Calculated properties

AlN in P6_3mc, wurtzite structure, in biaxial tension in (11-20), equal strains in the plane, free along its normal / DFT (r2SCAN) / initial slope of the equibiaxial stress–strain curve: 432 GPa
HfO2 in P21/c, baddeleyite structure, axes a < b < c, β = 100°, in biaxial tension in (100), equal strains in the plane, free along its normal / DFT (r2SCAN) / initial slope of the equibiaxial stress–strain curve: 439 GPa